First-principles data

crystal & symmetry & functional & result \\
\hline
Hg(ClO$_{3}$)(OH) & Pbcm & r2SCAN+rVV10 & electron effective mass along c 0.56 mₑ; m$_{e}$* along b 1.5 mₑ; a-axis electron effective mass 4.3 mₑ \\
CsSr$_{2}$AtO$_{6}$ & R3 & r2SCAN meta-GGA & in-plane electron effective mass m*$_{ab}$ 1.1 mₑ; electron effective mass along c 1.2 mₑ \\
Ag$_{3}$InAl intermetallic & P2$_{1}$/c & r2SCAN meta-GGA & mean atomic volume 18 Å³/atom \\
Y3ScMg2 & P4/mmm & r2SCAN meta-GGA & mean atomic volume 28 Å³/atom \\
Zn$_{8}$In intermetallic & I4/mmm & r2SCAN meta-GGA & colour parameter L* 94; CIELAB a* (+ red, − green) 7; colour coordinate b* 6; CIE 1976 a,b chroma 10 \\
Sr3InAs3 & Pnma & r2SCAN+rVV10 & ratio of bulk modulus to shear modulus 1.61; compressional wave velocity 3.98 km s⁻¹; shear sound velocity 2.32 km s⁻¹; average sound velocity 2.57 km s⁻¹; θ$_{D}$ 248 K; κ$_{L}$,min 0.51 W m-1 K-1 \\
rubidium sodium thorium bromide (RbNaThBr$_{6}$) & P$\bar{3}$1c & r2SCAN + SOC & VB spin splitting 0.00 meV; valence-band spin-splitting constant 0.00 eV Å; spin-splitting energy ΔE (CB) 0.00 meV; conduction-band spin-splitting coefficient α 0.00 eV Å \\
Ca$_{3}$In$_{8}$ intermetallic & C2/m & r2SCAN meta-GGA & reflectance at 450 nm 66 %; reflectance at 550 nm 67 %; reflectance at 633 nm 68 %; reflectance at 650 nm 68 % \\
Sc$_{4}$Pt$_{2}$Au intermetallic & R$\bar{3}$m & r2SCAN meta-GGA & N_3d(E$_{F}$) of Sc in states/(eV·Sc atom) 0.72; N_5d(E$_{F}$) of Pt in states/(eV·Pt atom) 0.19; N_5d(E$_{F}$) of Au in states/(eV·Au atom) 0.20 \\
C$_{10}$H$_{16}$Li$_{4}$N$_{2}$O$_{10}$ & P$\bar{1}$ & r2SCAN+rVV10 & electron effective mass along c 3.5 mₑ \\
Ba$_{5}$As$_{2}$O$_{2}$ & Fmmm & r2SCAN+rVV10 & m$_{h}$* (∥ c) 0.60 mₑ; hole effective mass along the a axis 1.1 mₑ; effective hole mass parallel to b 1.2 mₑ \\
Ba$_{4}$GeP & P4/mmm & r2SCAN meta-GGA & net magnetization 0.048 T; spin polarization of the density of states at the Fermi level 79 % \\